First-principles data

Within r²SCAN+U+rVV10, PbV2Cl6 (space group P-31m) is found to have a volume per atom of 24.6 Å³/atom.
ScGa$_2$AlS$_6$ (space group C2/c) was studied in r2SCAN meta-GGA, where its Ga quadrupolar coupling magnitude equals 12.4 MHz, its frequency of the uppermost Ga NQR line equals 6.94 MHz, its V$_{zz}$ at the Al nucleus equals -1.86 ×10²¹ V/m², its EFG asymmetry parameter η at the Al site equals 0.11, its Al quadrupolar coupling magnitude equals 6.61 MHz and its frequency of the uppermost Al NQR line equals 1.98 MHz.
Within r²SCAN+U+rVV10, Rb2WBr2F4 (space group I4/mmm) is found to have an average electron effective mass of 29.00 m0.
Within r2SCAN meta-GGA, Ir$_3$ZnGa$_2$ (space group P4/mmm) is found to have a Ga quadrupolar coupling magnitude of 0.940 MHz and a frequency of the uppermost Ga NQR line of 0.470 MHz.
Tl3Mg2US6 (space group C2/m) was studied in r2SCAN meta-GGA, where its average Bader volume of Tl equals 28.5 Å³, its average Bader volume of Mg equals 6.0 Å³, its average Bader volume of U equals 18.2 Å³ and its average Bader volume of S equals 28.8 Å³.
In6MoO12 (space group R-3) was studied in r²SCAN + SOC, where its spin-orbit-induced spin splitting in the valence band equals 0.00 meV, its VB spin-splitting coefficient α equals 0.00 eV Å, its spin-orbit-induced spin splitting in the conduction band equals 0.00 meV and its k-linear conduction-band spin-splitting coefficient equals 0.00 eV Å.
NiInGaO$_4$ (space group Imma) was studied in r²SCAN+U, where its asymptotic Curie temperature equals -18 K.
C$_{10}$H$_{16}$N$_2$O$_8$Pd (space group P1) was studied in r²SCAN+rVV10 shifted to the HSE06 gap, where its refractive index n at 47° from [100] (λ = 589 nm) equals 1.63, its refractive index at 589 nm in a direction 11° from the b axis equals 1.66 and its principal refractive index at 589 nm (axis inclined 35° to c) equals 1.81.
USe2I2 (space group P-1) was studied in r²SCAN+rVV10, where its effective mass m$_n$* for electrons 3° away from [1$\bar{1}$$\bar{1}$] equals 9.1 m0 and its m$_e$* along [1$\bar{1}$1] equals 14 m0.
Zr$_6$AlC$_4$ (space group Cmcm) was studied in r2SCAN meta-GGA, where its product of resistivity and electron mean free path along the least favourable axis equals 43.9 ×10⁻¹⁶ Ω m².
MgRh$_3$ (space group Imm2) was studied in r2SCAN meta-GGA, where its Rh-4d N(E$_F$) per eV per Rh atom equals 0.71.
CsCu$_2$F$_7$ (space group C2/c) was studied in r2SCAN meta-GGA, where its calculated smallest direct band-gap energy E$_g$,dir equals 1.20 eV.
Rb2Mn3S4 (space group Ibam) was studied in r²SCAN+rVV10, where its maximum integrated spin magnetization within an atomic sphere equals 4.07 Bohr magnetons.
Na4Y3NpTe8 (space group R-3m) was studied in r²SCAN+rVV10, where its magnetization M equals 0.00 Bohr magnetons per atom.
Within r²SCAN+U, Ca$_3$Mo$_2$O$_7$ (space group Cc) is found to have an electron DOS effective mass of 9.8 m0, an effective conduction band density of states (300 K) of 7.7e+20 cm^-3, a CB1–CB2 separation within the CBM spin channel of 0.02 eV, a hole mass of 3.9 m0, a DOS effective mass m*$_{DOS}$ (holes) of 5.1 m0 and an effective DOS N$_v$ (T = 300 K) of 2.9e+20 cm^-3.
Within r2SCAN meta-GGA, UNpNiOs (space group F$\bar{4}$3m) is found to have an average Bader volume of U of 17.2 Å³, an average Bader volume of Np of 17.3 Å³, an average Bader volume of Ni of 11.9 Å³ and an average Bader volume of Os of 18.1 Å³.